Simulation summary

Compound & Symmetry & Case & Functional & Remark & Result & measured \\
\hline
InGaS$_2$ & No. 160 & sheet, layer number N = 1 & HSE06@PBE & doubtful & conduction band minimum below the vacuum level 4.20 eV & - \\
V2AlGaO6 & R3 & - & vdW-DF2 & doubtful & DOS within ~0.4 eV of E$_F$ 0.369 states/eV per atom; spin polarization near E$_F$ 99.53 % & - \\
Hf$_4$C$_3$N & No. 221 & - & r2SCAN meta-GGA & - & DOS within ~0.4 eV of E$_F$ 0.158 states/eV per atom; highest Gamma-point phonon wavenumber of the calculated cell 598.4 cm-1; mixing energy relative to HfC and HfN in the Fm-3m structure -66.22 meV/atom & - \\
Co$_2$Ni$_3$Si$_{10}$ & No. 71 & - & SCAN & doubtful: it includes the strain energy of another functional's geometry & heat of formation -0.43 eV atom⁻¹ & - \\
TaPbSe$_2$(11-20) surface & No. 187 & film thickness 10.2 Å & DFT-LDA & doubtful & DOS within ~0.2 eV of E$_F$ 0.352 states/eV per atom & - \\
CrCo$_3$Si$_4$ & No. 146 & $\mathrm{V_{Co}}$ (q = 0) defect, pure-element reservoirs, 32-atom supercell & r2SCAN meta-GGA & doubtful: it includes the strain energy of another functional's geometry & energy of formation 1.21 eV & - \\
TaNbC$_2$ & No. 166 & $\mathrm{Mn_{Ta}}$ defect, 1-in-7 replacement & r2SCAN meta-GGA & - & substitution energy E$_{sub}$ 2.11 eV & - \\
InGaN2 & P3m1 & neutral Ga-on-In antisite (site 3 of 3), 36-atom cell, from the pure elements & PBE+D3(BJ) & doubtful: it includes the strain energy of another functional's geometry & energy of formation -1.44 eV & - \\
CdCoSn$_2$O$_6$ & No. 146 & - & revTPSS & doubtful: it includes the strain energy of another functional's geometry & heat of formation -1.41 eV atom⁻¹ & - \\
AlBNP & R3m & neutral Al-on-P antisite, 28-atom cell & optB88-vdW & - & calculated largest spacing between adjacent energy levels near the Fermi level 0.599 eV; calculated occupied-unoccupied gap 0.000 eV & - \\
KTiS$_2$(11-20) surface & No. 166 & film thickness 7.3 Å & DFT (PBE) & - & total magnetic moment per atom 0.23 μB per atom & - \\
TaVN$_2$ & No. 157 & - & PET-OMAD-S (machine-learned potential) & - & elastic stiffness coefficient c$_{44}$ 176.0 GPa; highest Gamma-point phonon wavenumber of the calculated cell 713.5 cm-1 & - \\
GaAlNAs & No. 160 & $\mathrm{V_{Al}}$ (q = 0) defect, 28-atom simulation cell & DFT (PBE) & - & average outward displacement of the defect's nearest neighbors 0.558 angstrom; largest displacement of a host atom 0.564 angstrom & - \\
rock-salt PbTe & Fm-3m & (110) surface, 9.2 Å film & HSE06 hybrid DFT & - & calculated band gap E$_g$ 1.35 eV & bulk PbTe (cubic, Fm-3m): band gap 0.31 eV (298 K) \\
AlTaN$_2$O(0 1 0) surface & No. 9 & film thickness 9.2 Å & r2SCAN meta-GGA & - & conduction band minimum below the vacuum level 3.48 eV & - \\
SnMgO$_2$ & No. 39 & - & HSE06@PBE & - & calculated band gap E$_g$ 1.78 eV & - \\